TlCuAu2S2 (#12) by HSE → magnetic moment 0.00 μB per atom
LiBeBO3 (P-6c2) by HSE → calculated least direct gap 6.90 eV